Calculated properties

1. thortveitite-type Cd2As2O7: r2SCAN average effective mass of the heavier carrier 1.67 m0, average effective mass m* of the heavier charge carrier relative to that of the lighter one 5.36
2. Ga2Ca3N4 in No. 15: r2SCAN+rVV10 average effective mass of the heavier carrier 0.78 m0
3. stishovite (SiO2) in P42/mnm: r2SCAN average effective mass of the heavier carrier 1.30 m0, average effective mass m* of the heavier charge carrier relative to that of the lighter one 2.87
4. Sn2TeCl2 in No. 166: r2SCAN+rVV10 average effective mass of the heavier carrier 0.85 m0
5. Pb2BaS3 in No. 12: r2SCAN+rVV10 average effective mass of the heavier carrier 0.35 m0
6. SrMg2P2 in P-3m1: r2SCAN average effective mass of the heavier carrier 0.71 m0
7. Tl3NbS4 in I-43m: r2SCAN+rVV10 average effective mass of the heavier carrier 1.71 m0
8. Pb2CaSrS4 in No. 129: r2SCAN average effective mass of the heavier carrier 0.31 m0
9. HgAsO3 in No. 162: r2SCAN average effective mass of the heavier carrier 0.80 m0
10. GaTeCl in Pnnm: r2SCAN+rVV10 average effective mass of the heavier carrier 0.47 m0
11. Rb2NaScI6 in Fm-3m: r2SCAN+rVV10 average effective mass of the heavier carrier 2.41 m0, average effective mass m* of the heavier charge carrier relative to that of the lighter one 2.02
12. Sn3ZnCuP5 in No. 4: r2SCAN+rVV10 average effective mass of the heavier carrier 0.45 m0
13. Ta2NbN3S3 in P-1: r2SCAN average effective mass of the heavier carrier 0.56 m0
14. Sb2AsO8P in No. 2: r2SCAN average effective mass of the heavier carrier 1.55 m0, average effective mass m* of the heavier charge carrier relative to that of the lighter one 1.29
15. CdSr2P2 in No. 59: r2SCAN average effective mass of the heavier carrier 0.35 m0
16. CuYPbSe3 in No. 63: r2SCAN average effective mass of the heavier carrier 1.05 m0
17. HfOS in P213: r2SCAN+rVV10 average effective mass of the heavier carrier 1.26 m0
18. Ga4P4Se3S13 in No. 1: r2SCAN+rVV10 average effective mass of the heavier carrier 0.94 m0, average effective mass m* of the heavier charge carrier relative to that of the lighter one 1.06
19. SrCa(TeO3)2 in P21/c: r2SCAN average effective mass of the heavier carrier 1.78 m0, average effective mass m* of the heavier charge carrier relative to that of the lighter one 1.18